DFT results

orthorhombic Mg6Pt2Ga in #71 was studied in r²SCAN, where its real part of the dielectric function at 633 nm equals -18 and its imaginary dielectric function ε_2(633 nm) equals 16. rhombohedral MnSn(BO3)2 in #148 was studied in r²SCAN+U, where its K/μ equals 2.10, its P-wave velocity V_P equals 7.24 km s⁻¹, its shear wave velocity equals 3.91 km s⁻¹, its average sound velocity equals 4.36 km s⁻¹, its characteristic Debye temperature Θ equals 600 K and its κ_L,min equals 1.8 W m⁻¹ K⁻¹. monoclinic LaY5Se6 in #12 was studied in r²SCAN, where its real part of the dielectric function at 633 nm equals -4.5 and its imaginary dielectric function ε_2(633 nm) equals 2.7. tetragonal CaMoNiP2 in #119 was studied in r²SCAN, where its V/N equals 17.2 Å³/atom. CH8BN in Pnma was studied in r²SCAN+rVV10, where its electric field gradient V_zz at N equals -3.55 ×10²¹ V/m², its EFG asymmetry parameter η at the N site equals 0.72, its N NQCC (absolute value) equals 1.76 MHz and its highest-frequency N NQR line equals 1.63 MHz. BaZnBi2 in I4/mmm was studied in r²SCAN+rVV10, where its reflectivity (450 nm) equals 53 %, its reflectivity (550 nm) equals 39 %, its reflectivity (633 nm) equals 37 % and its reflectivity (650 nm) equals 36 %. orthorhombic U(BH4)4 in #63 was studied in r²SCAN+rVV10, where its U local moment equals 1.67 Bohr magnetons. Within r²SCAN, tetragonal ordered ScSb0.2As0.8 in #87 is found to have a g(E_F) of 0.12 per eV per atom.